Calculated properties

Q: What does harmonic transition-state theory on rev-vdW-DF2 give for the reaction Al(N(CH3)2)2Cl* → Al(N(CH3)2)Cl* + N(CH3)2* on Al/Ru-terminated RuAl(110) (remark: this method missed its lab check on barriers)?
A: The log10 of the forward rate constant in s⁻¹ (200 °C) is 6.5, the log10 of the forward rate constant in s⁻¹ (300 °C) is 7.6, the log10 of the forward rate constant in s⁻¹ (400 °C) is 8.4, the log10 of the backward rate constant in s⁻¹ (300 °C, per site at unit coverages) is 9.8 and the log10 of the reaction probability per collision from the gas (300 °C) is 0.0.

Q: What does HSE06 on r2SCAN geometries give for an O atom (bonded to 3 In and 1 Zn; 2.70 Å from the defect) at an O vacancy with one H 2.8 Å away (charge -1; as H on metal; the missing O was bonded to 3 In; the metals nearest to the vacant site are In at 1.5 Å, In at 1.9 Å, In at 2.3 Å, In at 2.8 Å and In at 3.4 Å) in amorphous indium-zinc oxide (5:1 In:Zn) (remark: such values missed their lab check; a learned potential made the glass; metals trap two of the electrons, and in HSE06 such forms are almost never as stable as charge +1)?
A: The quadrupole coupling C_Q of ¹⁷O is -2.05 MHz.

Q: What does PBEsol on r2SCAN geometries give for Y on the Pt site (Y_Pt) in platinum dialuminide [Fm-3m, #225] (rich limits set by the pure elements or spontaneous vacancies, ignoring other compounds) (remark: not checked against measurements)?
A: The solution energy (Pt-rich, Y from bulk Y) is 3.15 eV and the solution energy (Al-rich, Y from bulk Y) is 0.55 eV.

Task: estimate the DFT-HSE06 result for C on the O site (C_O) in hexagonal lanthanum(III) oxide [P-3m1, #164] (net spin 1 μB at charge +1 and 2 μB at charge 0, in a metastable form at charge +1) (remark: one charge is never the lowest (negative U); a lower electronic state was found; the host also self-traps holes; such barriers missed their lab check, and real ones can be far lower).
Answer: classical capture barrier from the configuration-coordinate curves (hole capture at charge 0) 0.36 eV and Marcus capture barrier (hole capture at charge 0) 0.31 eV

Task: estimate the DFT-r2SCAN result for Zn-doped GaAlAs2 (P-4m2, 6.25% of Ga sites substituted, 6.8×10²⁰ cm⁻³) (ordered alloy, periodic array of neutral dopants, at the undoped r2SCAN lattice, no spin-orbit coupling) (remark: not checked against measurements).
Answer: shift of the valence band edge on doping (aligned at the host's cores) 0.082 eV, spectral weight kept by the valence band edge 97 %, share of the valence band edge on Zn 2.2 %, shift of the conduction band edge on doping (aligned at the host's cores) 0.077 eV, spectral weight kept by the conduction band edge 94 % and share of the conduction band edge on Zn 0.6 %

Q: What does r2SCAN+rVV10 give for the etch step (*N)2(*NH)SiF + HF(g) + H2O(g) → (*N)2SiF2···*NH2 + H2O(g) (HF adding across the Si-N back bond (to *NH), with H2O as the proton's relay; biaxially strained by -2%) on (0001)-oriented β-Si3N4 covered by NH2 and NH species at respective areal densities of 6.0 and 6.0 per nm² (1.44 nm² cell) (remark: other bonds change too)?
A: The zero-point correction to the activation barrier (from the adsorbed state) is -0.01 eV, the zero-point correction to the transition-state energy (relative to the separated reactants) is 0.18 eV and the zero-point correction to the reaction energy (from the separated reactants to the separated products) is 0.14 eV.

Q: What does HSE06 + a hydrogenic model with r2SCAN's band mass give for In on the Cd site (In_Cd) in zinc blende cadmium telluride (remark: spin-orbit coupling matters here, and is left out; this method missed its lab check)?
A: The transition level above valence band (+1/0) is 1.56 eV and the transition level below conduction band (+1/0) is 0.01 eV.
Experimentally, CdTe (F-43m) has a defect level below the conduction band of 14 meV (for In, donor, Cd site).

Task: estimate the r2SCAN with HSE06 band edges result for Ba on Zn's site in Zn2SnO4 [P4122] (on the 4c site with 4 O neighbours at a mean 1.99 Å).
Answer: highest stable charge 1 e and lowest stable charge 0.00 e

Task: estimate the rev-vdW-DF2 result for the band of the antisymmetric Hf-O stretch of O bonded to C and Hf (mixed with the O-C stretch of CH3 bonded to O; one mode per cell) at the reacting site after the step Si-H* + Hf(OMe)4 → Si-Hf(OMe)3* + MeOH on hydrogen-terminated silicon (100)-(2×1) with one hydrogen atom at each end of every dimer (1.2 nm² cell) (remark: not checked against measurements; the product may have lower forms).
Answer: infrared intensity (per cell, field normal to the surface) 0.0 km/mol

Task: estimate the r2SCAN ΔSCF result for Hf on In's site next to Mg on In's site in bixbyite In2O3 [Ia-3] (charge 0, on the In site with 6 O at 2.13 to 2.23 Å and the In site with 6 O at 2.18 Å, atom: O with 1 Hf at 2.12 Å, 2 In at 2.13 to 2.21 Å and 1 Mg at 2.20 Å, 2.1 Å from the defect) (remark: such values missed their lab check).
Answer: core-level O 1s binding-energy shift (relative to the perfect crystal) -0.06 eV, initial-state part of the O 1s shift (relative to the perfect crystal) -0.30 eV and final-state (screening) part of the O 1s shift (relative to the perfect crystal) 0.24 eV

Task: estimate the LAK on r2SCAN geometries result for an O atom (bonded to 1 In, 1 Ga and 1 Zn; 2.76 Å from the defect) at an O vacancy holding one H (charge -1; as H on metal; the missing O was bonded to 1 In and 2 Zn; nearest metals Zn at 1.2 Å, In at 1.8 Å, Zn at 2.0 Å, Zn at 3.2 Å and Zn at 3.3 Å) in amorphous In-Ga-Zn-O (In:Ga:Zn = 2:1:3) (remark: such values missed their lab check; a learned potential made the glass; it may ionize in a larger cell; metals trap two of the electrons, and in HSE06 such forms are almost never as stable as charge +1).
Answer: quadrupole coupling C_Q of ¹⁷O 4.25 MHz

Task: estimate the r2SCAN ΔSCF on r2SCAN+rVV10 geometries result for a C atom (bonded to 2 H, N and C; one of 4 alike) of intact adsorbed Hf(NEtMe)4 on bare Cu(111) (coverage 0.67 per nm²) (remark: not checked against measurements).
Answer: core-level C 1s binding-energy shift (relative to C bonded to 2 H, N and C in gaseous Hf(NEtMe)4, after adding the adsorbate-free surface's work function) -0.39 eV, initial-state part of the C 1s shift (relative to C bonded to 2 H, N and C in gaseous Hf(NEtMe)4, after adding the adsorbate-free surface's work function) 1.44 eV and final-state (screening) part of the C 1s shift (relative to C bonded to 2 H, N and C in gaseous Hf(NEtMe)4, after adding the adsorbate-free surface's work function) -1.83 eV